Relaxed structures from a DFT study of interstitial H at the Ga core of the 90° Shockley partial in GaSb (F-43m)

They can include metastable forms and reference structures, such as a clean host or a free molecule. Learned potentials proposed many of the starting structures, and made any amorphous part.

The defect in the dipole's cell (Ga288HSb288, charge +3), relaxed in r2SCAN:
577
Lattice="21.2393 -21.3152 0.0118 23.7565 21.3152 -0.032 0 0 17.3492" pbc="T T T"
Sb 22.11 -18.2 0.012
Ga 24.586 -17.3 0.016
Sb 16.966 -14.633 0.01
Sb 24.477 -14.643 0.008
Ga 19.473 -13.745 0.012
Ga 26.943 -13.707 0.009
Sb 11.88 -11.094 0.02
Sb 19.437 -11.081 0.009
Sb 26.913 -11.067 0.001
Ga 21.945 -10.202 0.005
Sb 29.424 -7.561 -0.005
Sb 21.98 -7.539 0.007
Ga 24.487 -6.652 0.002
Ga 31.916 -6.699 0.016
Ga 9.306 -6.631 0.017
Ga 16.98 -6.646 0.002
Sb 9.214 -3.962 0.018
Sb 17.107 -3.982 -0.002
Sb 24.611 -3.989 0.003
Sb 31.964 -4.049 0.016
Ga 4.147 -3.103 0.018
Ga 19.657 -3.106 0.002
Ga 27.121 -3.094 -0.006
Sb 20.018 -0.457 0.006
Ga 1.214 0.456 0.029
Sb 22.863 3.108 -0.001
Sb 38.344 3.065 0.004
Sb 15.532 3.238 0.013
Ga 25.387 4.014 -0.004
Ga 40.838 4.022 -0.011
Ga 18.011 4.059 0.006
Sb 33.098 6.607 0.023
Sb 18.076 6.693 0.01
Sb 25.507 6.672 -0.001
Ga 35.626 7.526 -0.006
Ga 20.561 7.567 -0.001
Ga 28.029 7.55 0.002
Sb 13.127 10.191 -0.014
Sb 20.581 10.216 0.004
Sb 28.067 10.215 -0.001
Ga 15.614 11.05 0.028
Ga 23.069 11.11 -0.006
Ga 30.584 11.096 0.012
Sb 23.026 13.769 -0.009
Sb 30.557 13.768 -0.004
Ga 18.057 14.575 -0.014
Ga 25.52 14.656 -0.012
Sb 25.406 17.317 -0.02
Ga 20.401 18.185 -0.017
Sb 3.755 -0.445 0.098
Ga 8.594 0.48 0.072
Ga 33.074 3.914 0.069
Sb 15.584 13.686 0.068
Ga 34.464 -3.259 0.188
Ga 14.959 0.678 0.346
Sb 34.983 -0.679 0.697
Ga 12.683 0.668 1.383
Sb 37.621 -0.658 1.916
Sb 13.238 -3.868 2.016
Sb 30.624 -11.088 2.149
Ga 13.175 -6.558 2.1
Ga 15.863 -3.044 2.146
Sb 31.104 -0.496 2.12
Ga 26.284 0.464 2.091
Ga 42.503 0.475 2.137
Sb 11.887 3.154 2.05
Ga 7.024 4.068 2.133
Ga 14.299 4.153 2.143
Ga 9.415 7.601 2.11
Sb 21.65 17.293 2.149
Ga 24.121 18.197 2.146
Sb 18.379 -18.188 2.178
Ga 20.869 -17.288 2.182
Sb 20.741 -14.634 2.177
Sb 28.184 -14.609 2.155
Ga 15.65 -13.792 2.179
Ga 23.233 -13.75 2.174
Sb 15.647 -11.103 2.172
Sb 23.193 -11.092 2.17
Ga 33.127 -10.281 2.163
Ga 10.623 -10.164 2.193
Ga 18.168 -10.205 2.18
Ga 25.682 -10.197 2.172
Sb 33.112 -7.657 2.166
Sb 10.636 -7.466 2.181
Sb 18.209 -7.53 2.188
Sb 25.711 -7.544 2.17
Ga 20.735 -6.655 2.177
Ga 28.206 -6.671 2.161
Sb 5.456 -3.964 2.194
Sb 20.866 -3.989 2.186
Sb 28.302 -4.014 2.163
Ga 38.001 -3.272 2.167
Ga 30.796 -3.153 2.187
Ga 23.392 -3.091 2.168
Ga 7.966 -3.021 2.226
Sb 16.419 -0.427 2.25
Sb 23.734 -0.44 2.152
Ga 18.911 0.45 2.206
Ga 5.077 0.465 2.24
Sb 4.589 3.109 2.169
Sb 19.16 3.106 2.178
Sb 26.642 3.11 2.152
Ga 36.93 3.864 2.166
Ga 21.656 4.004 2.17
Ga 29.212 3.972 2.159
Sb 29.299 6.646 2.163
Sb 36.881 6.573 2.155
Sb 21.773 6.661 2.17
Sb 14.358 6.763 2.177
Ga 31.843 7.507 2.205
Ga 16.856 7.564 2.178
Ga 24.27 7.564 2.167
Sb 16.858 10.197 2.192
Sb 24.311 10.226 2.167
Sb 31.87 10.202 2.179
Ga 19.337 11.088 2.172
Ga 26.816 11.117 2.165
Sb 19.293 13.737 2.17
Sb 26.791 13.783 2.161
Ga 21.768 14.637 2.161
Ga 29.3 14.682 2.167
Sb 23.767 20.857 2.154
Ga 35.588 -6.813 2.276
Sb 34.287 3.013 2.291
Sb 35.557 -4.182 2.376
Sb 7.671 -0.353 2.396
Ga 33.548 0.448 2.614
Sb 12.686 -0.384 3.894
Ga 12.075 -2.98 4.231
Sb 41.216 -0.462 4.24
Ga 29.873 0.451 4.24
Ga 38.642 0.456 4.197
Ga 10.675 4.117 4.239
Sb 22.119 -18.197 4.348
Ga 24.596 -17.298 4.35
Sb 16.962 -14.646 4.342
Sb 24.472 -14.647 4.342
Ga 19.471 -13.756 4.342
Ga 26.951 -13.759 4.338
Sb 19.44 -11.093 4.342
Sb 26.9 -11.113 4.336
Ga 14.39 -10.16 4.331
Ga 21.946 -10.211 4.339
Ga 29.384 -10.246 4.323
Sb 29.378 -7.615 4.331
Sb 14.411 -7.465 4.307
Sb 21.985 -7.549 4.339
Ga 31.879 -6.846 4.334
Ga 24.486 -6.653 4.336
Sb 31.879 -4.23 4.331
Sb 24.609 -3.995 4.332
Ga 4.116 -3.114 4.348
Ga 27.113 -3.105 4.328
Sb 3.752 -0.452 4.342
Sb 27.386 -0.45 4.301
Ga 1.242 0.464 4.323
Sb 15.448 3.105 4.285
Sb 22.878 3.109 4.336
Sb 38.313 3.1 4.319
Sb 8.206 3.232 4.325
Ga 17.934 3.988 4.337
Ga 25.403 4.01 4.323
Ga 40.834 4.01 4.306
Sb 18.044 6.642 4.346
Sb 10.655 6.744 4.259
Sb 25.523 6.675 4.329
Ga 20.534 7.534 4.336
Ga 35.627 7.509 4.335
Ga 13.132 7.605 4.342
Ga 28.045 7.564 4.326
Sb 13.119 10.226 4.344
Sb 20.567 10.188 4.336
Sb 28.093 10.238 4.328
Ga 23.054 11.094 4.335
Ga 30.614 11.144 4.337
Sb 23.015 13.754 4.33
Sb 30.623 13.834 4.327
Ga 18.055 14.596 4.347
Ga 25.507 14.643 4.326
Sb 25.385 17.303 4.316
Ga 20.406 18.201 4.312
Sb 11.881 -11.106 4.354
Ga 16.955 -6.607 4.353
Ga 9.388 -6.502 4.356
Sb 39.214 -4.071 4.361
Sb 17.049 -3.933 4.366
Sb 9.412 -3.788 4.355
Ga 19.621 -3.083 4.35
Sb 19.996 -0.435 4.426
Ga 15.168 0.433 4.402
Ga 22.545 0.457 4.359
Sb 30.437 3.066 4.356
Sb 33.092 6.596 4.405
Ga 15.623 11.034 4.368
Sb 15.602 13.661 4.407
Ga 34.288 -3.286 4.543
Ga 33.057 3.901 4.466
Ga 8.791 0.664 4.668
Sb 33.799 -0.693 5.068
Ga 11.071 0.651 5.694
Sb 31.147 -0.669 6.26
Sb 37.661 -0.503 6.431
Ga 42.478 0.46 6.411
Sb 11.828 3.139 6.378
Ga 9.425 7.582 6.445
Sb 18.351 -18.2 6.511
Ga 20.847 -17.302 6.514
Sb 20.728 -14.644 6.515
Sb 28.182 -14.605 6.521
Ga 23.223 -13.762 6.512
Ga 15.698 -13.74 6.511
Sb 15.67 -11.069 6.496
Sb 23.181 -11.103 6.511
Sb 30.628 -11.097 6.489
Ga 10.623 -10.17 6.521
Ga 18.189 -10.194 6.508
Ga 25.671 -10.215 6.502
Ga 33.117 -10.249 6.523
Sb 25.692 -7.564 6.506
Sb 33.108 -7.623 6.53
Sb 10.635 -7.472 6.519
Sb 18.226 -7.53 6.504
Ga 20.749 -6.655 6.506
Ga 28.187 -6.709 6.503
Ga 13.168 -6.555 6.495
Sb 28.251 -4.065 6.504
Sb 5.427 -4 6.506
Sb 20.88 -3.994 6.503
Sb 13.218 -3.861 6.484
Ga 30.741 -3.27 6.48
Ga 37.96 -3.168 6.508
Ga 23.405 -3.097 6.503
Ga 7.923 -3.048 6.499
Sb 23.758 -0.448 6.515
Ga 4.85 0.461 6.546
Ga 26.265 0.481 6.492
Sb 4.588 3.123 6.507
Sb 19.135 3.095 6.51
Sb 26.623 3.124 6.503
Ga 14.312 4.009 6.467
Ga 21.645 3.99 6.499
Ga 29.173 4.009 6.495
Ga 37.036 3.992 6.526
Ga 7.037 4.076 6.515
Sb 14.335 6.657 6.489
Sb 21.766 6.652 6.504
Sb 29.285 6.672 6.505
Sb 36.946 6.66 6.502
Ga 16.823 7.526 6.513
Ga 24.269 7.549 6.497
Ga 31.82 7.546 6.541
Sb 16.846 10.169 6.534
Sb 24.307 10.211 6.5
Sb 31.862 10.227 6.514
Ga 19.331 11.058 6.504
Ga 26.813 11.097 6.497
Sb 19.3 13.706 6.5
Sb 26.778 13.762 6.492
Ga 21.765 14.643 6.496
Ga 29.285 14.652 6.489
Sb 21.652 17.304 6.486
Ga 24.125 18.206 6.484
Sb 23.783 20.87 6.451
Ga 35.596 -6.801 6.58
Sb 35.565 -4.171 6.649
Ga 15.812 -3.008 6.556
Sb 7.33 -0.43 6.584
Ga 18.685 0.453 6.586
Sb 34.518 3.064 6.636
Sb 16.085 -0.348 6.744
Ga 35.236 0.492 6.947
Sb 11.068 -0.41 8.209
Ga 38.898 0.438 8.55
Ga 30.14 0.455 8.542
Sb 14.443 -7.512 8.641
Ga 11.715 -3.008 8.554
Sb 27.554 -0.453 8.595
Sb 41.381 -0.464 8.621
Sb 30.475 3.096 8.636
Ga 10.69 4.098 8.554
Sb 10.648 6.722 8.611
Sb 22.107 -18.2 8.684
Ga 24.583 -17.3 8.679
Sb 16.966 -14.634 8.685
Sb 24.476 -14.643 8.681
Ga 19.473 -13.745 8.687
Ga 26.943 -13.712 8.673
Sb 11.88 -11.094 8.695
Sb 19.437 -11.081 8.684
Sb 26.913 -11.07 8.675
Ga 14.401 -10.192 8.669
Ga 21.944 -10.202 8.68
Ga 29.408 -10.208 8.658
Sb 29.424 -7.562 8.672
Sb 21.98 -7.539 8.682
Ga 24.487 -6.652 8.677
Ga 31.916 -6.7 8.691
Ga 9.306 -6.628 8.687
Ga 16.98 -6.645 8.676
Sb 39.205 -4.1 8.653
Sb 9.214 -3.96 8.68
Sb 17.106 -3.982 8.671
Sb 24.611 -3.989 8.678
Sb 31.964 -4.05 8.691
Ga 4.143 -3.109 8.686
Ga 19.656 -3.106 8.676
Ga 27.121 -3.094 8.669
Sb 3.733 -0.453 8.741
Sb 20.021 -0.457 8.677
Ga 1.2 0.454 8.694
Ga 8.601 0.455 8.706
Ga 22.532 0.46 8.659
Sb 8.268 3.124 8.653
Sb 22.863 3.108 8.673
Sb 38.344 3.064 8.679
Sb 15.528 3.235 8.676
Ga 33.074 3.914 8.744
Ga 25.387 4.014 8.67
Ga 40.838 4.021 8.663
Ga 18.007 4.058 8.677
Sb 33.098 6.607 8.698
Sb 18.074 6.691 8.682
Sb 25.507 6.672 8.673
Ga 28.029 7.55 8.676
Ga 35.626 7.526 8.668
Ga 13.137 7.56 8.651
Ga 20.559 7.566 8.673
Sb 13.125 10.187 8.66
Sb 20.58 10.214 8.678
Sb 28.067 10.214 8.673
Ga 15.612 11.048 8.701
Ga 23.067 11.108 8.668
Ga 30.584 11.096 8.686
Sb 15.583 13.684 8.742
Sb 23.024 13.767 8.665
Sb 30.557 13.768 8.668
Ga 18.056 14.574 8.66
Ga 25.517 14.653 8.661
Sb 25.401 17.314 8.654
Ga 20.401 18.184 8.657
Ga 34.464 -3.259 8.863
Ga 14.967 0.674 9.016
Sb 34.983 -0.679 9.372
Ga 12.668 0.678 10.004
Sb 37.623 -0.658 10.591
Sb 13.23 -3.86 10.678
Sb 11.893 3.161 10.688
Sb 28.179 -14.61 10.825
Ga 23.233 -13.75 10.847
Sb 15.647 -11.103 10.846
Sb 23.193 -11.093 10.845
Sb 30.625 -11.099 10.823
Ga 33.126 -10.284 10.835
Ga 25.682 -10.198 10.845
Sb 33.111 -7.659 10.84
Sb 25.711 -7.545 10.844
Ga 28.206 -6.67 10.837
Ga 13.173 -6.553 10.773
Sb 28.302 -4.014 10.838
Ga 38.001 -3.273 10.842
Ga 23.392 -3.09 10.843
Ga 15.861 -3.047 10.819
Sb 31.104 -0.496 10.795
Sb 23.734 -0.439 10.827
Ga 26.284 0.464 10.766
Ga 42.503 0.474 10.812
Sb 4.577 3.108 10.839
Sb 19.159 3.107 10.849
Sb 26.642 3.111 10.827
Ga 36.93 3.864 10.841
Ga 21.655 4.003 10.844
Ga 29.212 3.972 10.834
Ga 7.011 4.067 10.777
Ga 14.306 4.155 10.809
Sb 29.299 6.646 10.837
Sb 36.881 6.572 10.83
Sb 21.772 6.66 10.843
Sb 14.358 6.763 10.846
Ga 9.416 7.588 10.776
Ga 24.269 7.562 10.841
Sb 24.308 10.223 10.841
Ga 19.337 11.088 10.846
Ga 26.813 11.111 10.839
Sb 19.292 13.736 10.844
Sb 26.784 13.776 10.835
Ga 21.768 14.637 10.835
Ga 29.292 14.668 10.839
Sb 21.649 17.293 10.824
Ga 24.12 18.196 10.821
Sb 23.766 20.856 10.829
Sb 18.379 -18.189 10.852
Ga 20.868 -17.289 10.855
Sb 20.741 -14.635 10.851
Ga 15.651 -13.792 10.854
Ga 10.623 -10.164 10.867
Ga 18.169 -10.205 10.855
Sb 10.635 -7.464 10.852
Sb 18.209 -7.53 10.862
Ga 20.735 -6.655 10.852
Sb 5.44 -3.981 10.867
Sb 20.866 -3.989 10.86
Ga 30.796 -3.153 10.862
Ga 7.954 -3.067 10.891
Sb 16.432 -0.432 10.913
Ga 5.005 0.458 10.89
Ga 18.921 0.451 10.878
Ga 31.843 7.507 10.879
Ga 16.856 7.564 10.851
Sb 16.858 10.196 10.865
Sb 31.87 10.203 10.853
Ga 35.587 -6.814 10.95
Sb 7.577 -0.403 10.971
Sb 34.287 3.013 10.966
Sb 35.557 -4.184 11.051
Ga 33.548 0.448 11.289
Sb 12.714 -0.407 12.541
Ga 12.077 -2.996 12.907
Sb 41.218 -0.463 12.917
Ga 29.873 0.452 12.914
Ga 38.644 0.456 12.872
Ga 10.698 4.09 12.879
Sb 10.653 6.726 12.932
Sb 22.116 -18.198 13.024
Ga 24.592 -17.297 13.024
Sb 16.963 -14.646 13.017
Sb 24.47 -14.647 13.017
Ga 19.472 -13.756 13.017
Ga 26.948 -13.759 13.009
Sb 11.881 -11.105 13.028
Sb 19.44 -11.094 13.016
Sb 26.9 -11.113 13.009
Ga 29.385 -10.25 12.996
Ga 14.39 -10.16 13.004
Ga 21.946 -10.211 13.013
Sb 29.378 -7.618 13.005
Sb 14.411 -7.465 12.979
Sb 21.985 -7.549 13.014
Ga 31.879 -6.847 13.008
Ga 24.486 -6.653 13.01
Ga 16.955 -6.608 13.028
Ga 9.386 -6.51 13.029
Sb 31.879 -4.231 13.006
Sb 39.214 -4.071 13.036
Sb 24.609 -3.995 13.007
Sb 17.05 -3.933 13.04
Sb 9.41 -3.792 13.025
Ga 4.113 -3.122 13.025
Ga 19.623 -3.083 13.024
Ga 27.113 -3.104 13.002
Sb 3.741 -0.46 13.024
Sb 27.386 -0.449 12.976
Ga 1.233 0.463 13.003
Ga 22.546 0.457 13.034
Sb 15.449 3.103 12.954
Sb 22.877 3.109 13.01
Sb 30.437 3.067 13.031
Sb 38.313 3.099 12.994
Sb 8.196 3.301 13.003
Ga 17.937 3.987 13.011
Ga 25.402 4.01 12.998
Ga 40.835 4.009 12.981
Sb 18.045 6.643 13.019
Sb 25.522 6.674 13.004
Ga 20.535 7.533 13.01
Ga 35.627 7.509 13.009
Ga 13.13 7.6 13.012
Ga 28.044 7.563 13.001
Sb 13.116 10.222 13.017
Sb 20.567 10.188 13.01
Sb 28.091 10.237 13.002
Ga 15.621 11.031 13.042
Ga 23.054 11.093 13.009
Ga 30.614 11.141 13.012
Sb 23.013 13.752 13.005
Sb 30.619 13.831 13.001
Ga 18.054 14.595 13.022
Ga 25.505 14.64 13.001
Sb 25.381 17.299 12.992
Ga 20.407 18.201 12.988
Sb 19.996 -0.435 13.102
Ga 15.196 0.429 13.065
Ga 33.057 3.901 13.141
Sb 33.092 6.597 13.08
Sb 15.601 13.659 13.081
Ga 34.288 -3.287 13.217
Ga 8.384 0.707 13.244
Sb 33.799 -0.693 13.742
H 9.988 0.558 13.719
Ga 11.498 0.67 14.593
Sb 31.147 -0.669 14.935
Sb 37.661 -0.503 15.106
Ga 42.48 0.46 15.09
Sb 11.846 3.234 15.075
Ga 14.356 4.036 15.145
Ga 9.428 7.576 15.12
Sb 23.787 20.871 15.136
Sb 18.352 -18.2 15.187
Ga 20.848 -17.302 15.191
Sb 20.729 -14.644 15.191
Sb 28.178 -14.591 15.199
Ga 23.224 -13.762 15.189
Ga 15.698 -13.74 15.185
Sb 15.67 -11.069 15.17
Sb 23.181 -11.104 15.186
Sb 30.63 -11.102 15.161
Ga 10.623 -10.171 15.196
Ga 18.189 -10.194 15.182
Ga 25.671 -10.215 15.176
Ga 33.118 -10.249 15.197
Sb 25.692 -7.564 15.18
Sb 33.108 -7.623 15.205
Sb 10.634 -7.473 15.196
Sb 18.227 -7.53 15.179
Ga 20.749 -6.655 15.18
Ga 28.187 -6.708 15.175
Ga 13.169 -6.563 15.17
Sb 28.251 -4.064 15.178
Sb 5.425 -4.004 15.184
Sb 20.88 -3.994 15.178
Sb 13.226 -3.869 15.157
Ga 30.74 -3.27 15.154
Ga 37.96 -3.168 15.183
Ga 7.93 -3.077 15.174
Ga 23.406 -3.096 15.178
Ga 15.819 -3.006 15.231
Sb 23.757 -0.448 15.191
Ga 4.83 0.459 15.233
Ga 26.264 0.481 15.168
Sb 4.581 3.122 15.185
Sb 19.135 3.096 15.186
Sb 26.623 3.125 15.178
Ga 21.646 3.99 15.174
Ga 29.173 4.009 15.17
Ga 37.036 3.993 15.2
Ga 7.019 4.094 15.215
Sb 14.345 6.677 15.164
Sb 21.766 6.653 15.179
Sb 29.284 6.673 15.18
Sb 36.946 6.66 15.176
Ga 16.835 7.536 15.187
Ga 24.269 7.549 15.172
Ga 31.82 7.546 15.216
Sb 16.85 10.175 15.209
Sb 24.307 10.211 15.175
Sb 31.861 10.227 15.19
Ga 19.334 11.062 15.179
Ga 26.813 11.096 15.172
Sb 19.301 13.708 15.175
Sb 26.778 13.761 15.167
Ga 21.767 14.644 15.171
Ga 29.284 14.648 15.166
Sb 21.653 17.305 15.162
Ga 24.126 18.207 15.161
Ga 35.596 -6.801 15.255
Sb 35.565 -4.171 15.324
Sb 7.313 -0.454 15.32
Ga 18.687 0.454 15.263
Sb 34.518 3.064 15.31
Sb 16.084 -0.346 15.421
Ga 35.236 0.492 15.621
Sb 11.064 -0.442 16.97
Ga 11.729 -3.052 17.236
Ga 38.897 0.439 17.225
Ga 30.14 0.454 17.217
Ga 14.402 -10.195 17.343
Ga 29.409 -10.206 17.33
Sb 14.444 -7.516 17.317
Sb 39.205 -4.099 17.328
Sb 27.554 -0.453 17.269
Sb 41.379 -0.464 17.297
Ga 22.53 0.46 17.335
Sb 8.27 3.143 17.338
Sb 30.475 3.096 17.31
Ga 10.692 4.114 17.282
Sb 10.65 6.736 17.295
Ga 13.142 7.565 17.332
